(100) Fe2PdNi surface (I4/mmm, #139), film thickness 3.6 Å by HSEsol → near-Fermi-level density of states (DOS, window half-width ≈ 0.2 eV) 0.346 states/eV per atom, spin polarization ratio near the Fermi energy -21.66 %, largest atomic spin magnetic moment 3.405 Bohr magnetons
B2 TiRu (Pm-3m) by HSE06 → near-Fermi-level density of states (DOS, window half-width ≈ 0.4 eV) 0.161 states/eV per atom
Hf2Ti2SSe7 (P3m1, #156), neutral Ti_{Hf} center (next to 3 S and 3 Se), vs. pure elements, 36 atoms/cell by HSE06+D3(BJ) (remark: doubtful: it includes the strain energy of another functional's geometry) → formation energy E_f 1.04 eV
Ru2Cu3Al10 (P-1, #2), neutral Al_{Cu} center (site 2 of 2), calculated in a cell of 30 atoms by PBEsol → near-Fermi-level density of states (DOS, window half-width ≈ 0.4 eV) 0.377 states/eV per atom
(010) InGa3AlSb5 surface (Cm, #8), film thickness 4.4 Å by HSE06 → calculated band gap Eg 1.64 eV
(110) CaCuAs surface (I41md, #109), film thickness 7.2 Å by LDA (remark: doubtful: it includes the strain energy of another functional's geometry) → E_surf 0.96 J m⁻²
In10N2As5PSb2 (Pm, #6) by PET-OMAD-S (machine-learned potential) → isotropic shear modulus μ (Hill approximation) 20.61 GPa, Young's modulus (Voigt–Reuss–Hill average) 55.18 GPa, maximum zone-centre vibrational frequency of the computational cell 496.2 cm^-1, Hill-averaged Poisson ratio 0.339, theoretical Vickers hardness (Hv, empirical model) 3.112 GPa, polycrystalline P-wave velocity 3.829 km s⁻¹
Ca2Pt3AuGe4 (P-4m2, #115), neutral B_{i} center, calculated in a cell of 30 atoms by r2SCAN → near-Fermi-level density of states (DOS, window half-width ≈ 0.4 eV) 0.386 states/eV per atom